First-principles data

HSE06 ΔSCF on r2SCAN+rVV10 geometries gives a C atom (bonded to 3 H and Al; 0.3 Å below the adsorbate-free surface's top heavy atom) of intact adsorbed AlMe2(OiPr) on amorphous HfO₂ bearing 6.7 OH groups per square nanometer (coverage 0.84 per nm²) (remark: not checked against measurements; one small patch, and a learned potential made the glass) a core-level C 1s binding-energy shift (relative to C bonded to 3 H and Al in gaseous AlMe2(OiPr), 1.95 Å from its heavy neighbour) of -2.35 eV.
r2SCAN ΔSCF on r2SCAN+rVV10 geometries gives a C atom (in C12H29O4Zr; bonded to 3 H and C; one of 8 alike) of reacted Zr(OiPr)4 (turned into C12H29O4Zr (with H from the slab, on O)) on α-cristobalite SiO₂(101) slab with single (Q3) silanols at a coverage of 4.9 nm⁻² (coverage 0.61 per nm²) (remark: not checked against measurements; other products may be lower) a core-level C 1s binding-energy shift (relative to C bonded to 3 H and C in gaseous Zr(OiPr)4) of -0.36 eV, an initial-state part of the C 1s shift (relative to C bonded to 3 H and C in gaseous Zr(OiPr)4) of 0.15 eV and a final-state (screening) part of the C 1s shift (relative to C bonded to 3 H and C in gaseous Zr(OiPr)4) of -0.51 eV.
HSE06 ΔSCF on r2SCAN+rVV10 geometries predicts that a C atom (bonded to O and 2 C; one of 2 alike) of intact adsorbed acetylacetone (enol) on clean α-Al₂O₃(1-102) slab (coverage 0.82 per nm²) (remark: not checked against measurements; at best metastable, as a reacted form is lower; less sure, as electrons probably drifted into a level that the hole pulls down) has a C 1s core-level shift (CLS) vs. C bonded to O and 2 C in gas-phase Hacac (C–O 1.25 Å, C–C 1.43–1.50 Å) of 0.35 eV.